Simulation summary

formula & symmetry & method & result \\
\hline
Ru2Al3Ga & C2, No. 5 & DFT-PBEsol & average volume per atom 13.8 A^3/atom \\
NaLi3B4C4 & P-6m2, No. 187 & PET-OMAD-S (machine-learned potential) & GH 110.2 GPa; Hill-averaged Young's modulus 260.9 GPa; elastic constant C11 512.4 GPa; elastic constant C12 120.9 GPa; elastic constant C13 -10.83 GPa; elastic constant C33 199.3 GPa \\